Simulation summary

crystal	system	theory	remark	quadrupole coupling C_Q of ¹⁷O [MHz]
low-density amorphous InGaZnO4 (4.75 g/cm³)	O atom (bonded to 1 In and 2 Zn at 1.82 to 2.06 Å), no defects, quench #5	HSE06 on r²SCAN geometries	such values missed their lab check; a learned potential made the glass	3.84